1. Fe₅Ga₂Si in P4/mmm: r2SCAN G-modulus 42 GPa, E-modulus 115 GPa